With r²SCAN+DMFT at 600 K with no U on the anions and a fixed double counting, paramagnetic, from the conductivity under 0.5 eV, we obtain for VWO4 (space group Cmmm, orthorhombic) (double counting: fixed, bands: r2scan, kelvin: 600, wavelength: 633) (remark: as a metal, which may be false) a plasma energy of the conductivity under 0.5 eV by DMFT of 2.52 eV.
With r²SCAN+DMFT at 600 K with no U on the anions, paramagnetic, from the conductivity under 0.5 eV, we obtain for Sr2TiO3 (space group Immm, orthorhombic) (double counting: following, bands: r2scan, kelvin: 600, wavelength: 633) a plasma energy of the conductivity under 0.5 eV by DMFT of 1.69 eV.
Calculations on CaCoN (space group P42/mmc, tetragonal) (double counting: fixed, bands: r2scan, kelvin: 600, wavelength: 5000) with r²SCAN+DMFT at 600 K with no U on the anions and a fixed double counting, paramagnetic, from the conductivity under 0.5 eV (remark: as a metal, which may be false) yield a plasma energy of the conductivity under 0.5 eV by DMFT of 4.02 eV.
With r²SCAN+DMFT at 600 K with no U on the anions, paramagnetic, from the conductivity under 0.5 eV, we obtain for HfTi3N5 (space group Cmcm, orthorhombic) (double counting: following, bands: r2scan, kelvin: 600, wavelength: 5000) a plasma energy of the conductivity under 0.5 eV by DMFT of 2.90 eV.
Calculations on Sr3Ti3O8 (space group Cmmm, orthorhombic) (double counting: following, bands: r2scan, kelvin: 600, wavelength: 633) with r²SCAN+DMFT at 600 K with no U on the anions, paramagnetic, from the conductivity under 0.5 eV yield a plasma energy of the conductivity under 0.5 eV by DMFT of 2.55 eV.
Calculations on Sr7Ru3O13 (space group Pbam, orthorhombic) with r²SCAN+DMFT at 600 K with no U on the anions, paramagnetic, from the conductivity under 0.5 eV yield a plasma energy of the conductivity under 0.5 eV by DMFT of 2.57 eV.
With r²SCAN+DMFT at 600 K with no U on the anions, paramagnetic, from the conductivity under 0.5 eV, we obtain for CaTaN2 (space group R-3m, rhombohedral) (double counting: following, bands: r2scan, kelvin: 600, wavelength: 633) a plasma energy of the conductivity under 0.5 eV by DMFT of 5.06 eV.
With r²SCAN+DMFT at 600 K with no U on the anions, paramagnetic, from the conductivity under 0.5 eV, we obtain for LiPdCrO4 (space group Imma) a plasma energy of the conductivity under 0.5 eV by DMFT of 1.75 eV.